Computed values

Q: What does r2SCAN meta-GGA give for Sr2CaSn6N6 (#148)?
A: The incompressibility is 36 GPa.

Task: estimate the r2SCAN meta-GGA result for Ge3O3N2 (#36).
Answer: incompressibility 68 GPa